DFT results

1. Cu2MgSnTe4 (I-4), N-on-Te substitution: r²SCAN+rVV10 with HSE06 band edges (-1/0) charge transition level above the VBM 0.05 eV, (-1/0) charge transition level below the CBM 0.66 eV
2. AgMg2InTe4 (I-42m), Fe-on-Mg substitution: HSE06 (0/+1) charge transition level above the VBM 0.03 eV, (0/+1) charge transition level below the CBM 2.02 eV
3. Ga3Al2P3S3 (Pmm2), missing Al atom: DD-RSH-CAM (remark: further charges may be stable) (+1/+3) charge transition level above the VBM 0.39 eV, (+1/+3) charge transition level below the CBM 2.57 eV, (-1/+1) charge transition level above the VBM 1.08 eV, (-1/+1) charge transition level below the CBM 1.88 eV, (-2/-1) charge transition level above the VBM 2.11 eV, (-2/-1) charge transition level below the CBM 0.85 eV
4. Nb2O2(Se2O5)(SeO3)2 (Pc), interstitial O: DD-RSH-CAM (remark: further charges may be stable) (-2/0) charge transition level above the VBM 3.31 eV, (-2/0) charge transition level below the CBM 1.58 eV
5. wurtzite GaN, pair made of a Ca-on-Ga substitution and a Ge-on-Ga substitution: r2SCAN (0/+1) charge transition level above the VBM -0.14 eV
6. calcite-type ScBO3, interstitial Sc: r²SCAN with HSE06 band edges (+2/+3) charge transition level above the VBM 4.34 eV, (+2/+3) charge transition level below the CBM 1.96 eV, (-1/0) charge transition level above the VBM 5.57 eV, (-1/0) charge transition level below the CBM 0.73 eV
7. ordered ZnSe0.75S0.25 (R3m), Se-on-Zn antisite, site 3a at 0 0 0: r²SCAN with HSE06 band edges (remark: further charges may be stable) (+1/+2) charge transition level above the VBM 0.17 eV, (+1/+2) charge transition level below the CBM 2.31 eV, (0/+1) charge transition level above the VBM 0.55 eV, (0/+1) charge transition level below the CBM 1.92 eV, (-2/0) charge transition level above the VBM 1.69 eV, (-2/0) charge transition level below the CBM 0.78 eV
8. zinc-blende GaAs (F-43m), Si on Ga's site next to Si on Ga's site: r2SCAN (remark: at or just beyond a band edge in HSE06) (+1/+2) charge transition level above the VBM 1.11 eV
9. CaAl4S7 (Pmn21), Al-on-S antisite, site 4b at 0.24 0.82 0.35: DD-RSH-CAM (remark: further charges may be stable) (+1/+3) charge transition level above the VBM 2.53 eV, (+1/+3) charge transition level below the CBM 2.96 eV, (-1/+1) charge transition level above the VBM 3.36 eV, (-1/+1) charge transition level below the CBM 2.14 eV, (-3/-1) charge transition level above the VBM 4.68 eV, (-3/-1) charge transition level below the CBM 0.81 eV
10. Ba2Si5N8 (Pmn21), missing Ba atom, site 2a at 0 0.12 0: HSE06 (-1/0) charge transition level above the VBM 0.45 eV, (-1/0) charge transition level below the CBM 3.68 eV, (-2/-1) charge transition level above the VBM 0.92 eV, (-2/-1) charge transition level below the CBM 3.21 eV
11. ordered Mg0.5Cd0.5O (R-3m), Al-on-Mg substitution: r²SCAN with HSE06 band edges (0/+1) charge transition level above the VBM 2.92 eV, (0/+1) charge transition level below the CBM 0.02 eV
12. BaSr2GaO4F (I4/mcm), missing Ga atom: r²SCAN with HSE06 band edges (+2/+3) charge transition level above the VBM 0.57 eV, (+2/+3) charge transition level below the CBM 5.17 eV, (+1/+2) charge transition level above the VBM 1.31 eV, (+1/+2) charge transition level below the CBM 4.43 eV, (0/+1) charge transition level above the VBM 1.56 eV, (0/+1) charge transition level below the CBM 4.18 eV
13. Ba4La3F17 (P1), Zr on La's site, site 1a at 0.2 0.89 0.35: HSE06 (0/+1) charge transition level above the VBM 6.44 eV, (0/+1) charge transition level below the CBM 1.84 eV, (-3/-2) charge transition level above the VBM 7.92 eV, (-3/-2) charge transition level below the CBM 0.36 eV
14. ScOCl (Pmmn), Cl-on-O antisite: HSE06 (remark: further charges may be stable) (0/+1) charge transition level above the VBM 4.48 eV, (0/+1) charge transition level below the CBM 1.52 eV, (-1/0) charge transition level above the VBM 4.68 eV, (-1/0) charge transition level below the CBM 1.32 eV
15. BaMg3(CO3)4 (R32), N-on-O substitution, site 9e at 0.59 0 0.5: r²SCAN with HSE06 band edges (0/+1) charge transition level above the VBM 0.19 eV, (0/+1) charge transition level below the CBM 6.63 eV, (-1/0) charge transition level above the VBM 2.60 eV, (-1/0) charge transition level below the CBM 4.22 eV
16. SmBO3 (P-1), Ge-on-B substitution, site 2i at 0.02 0.79 0.24: HSE06 (remark: 4f levels left out) (-1/+1) charge transition level above the VBM 3.41 eV, (-1/+1) charge transition level below the CBM 3.56 eV
17. w-AlN, Ge-on-Al substitution: PBE0 (-1/+1) charge transition level above the VBM 5.15 eV
18. alpha-GeTe (R3m), C on Te's site: DD-RSH-CAM (remark: further charges may be stable) (-1/0) charge transition level above the VBM 0.00 eV, (-1/0) charge transition level below the CBM 0.56 eV, (-2/-1) charge transition level above the VBM 0.00 eV, (-2/-1) charge transition level below the CBM 0.56 eV
19. Sr2GaAlSe5 (Cmc21), Mg-on-Ga substitution: r²SCAN+rVV10 with HSE06 band edges (remark: further charges may be stable) (-1/0) charge transition level above the VBM 0.40 eV, (-1/0) charge transition level below the CBM 1.87 eV
20. InGeS3 (P-31m), F-on-S substitution: r²SCAN+rVV10 with HSE06 band edges (0/+1) charge transition level above the VBM 1.01 eV, (0/+1) charge transition level below the CBM 0.90 eV, (-1/0) charge transition level above the VBM 1.01 eV, (-1/0) charge transition level below the CBM 0.90 eV
21. ZnBeSe2 (I-42d), F on Se's site: HSE06 (-1/+1) charge transition level above the VBM 2.10 eV, (-1/+1) charge transition level below the CBM 1.51 eV
22. HfZrO4 (Pc), La on Hf's site next to Y on Zr's site, an ordered alloy: HSE06 (-2/0) charge transition level above the VBM 1.07 eV, (-2/0) charge transition level below the CBM 4.52 eV
23. La2W2O9 (P-1), Cl-on-O substitution, site 2i at 0.23 0.82 0.09: r²SCAN with HSE06 band edges (remark: further charges may be stable) (0/+1) charge transition level above the VBM 3.57 eV, (0/+1) charge transition level below the CBM 0.92 eV
24. TlBiTe2 (R-3m), H interstitial: r²SCAN+rVV10 with HSE06 band edges (-1/+1) charge transition level above the VBM 0.50 eV, (-1/+1) charge transition level below the CBM 0.17 eV